DFT results

compound, space group, system, method, calculated smallest direct gap [eV]
BaLaCuSe3, Cmcm, with the lattice vectors of BaYCuSe3, HSE, 2.137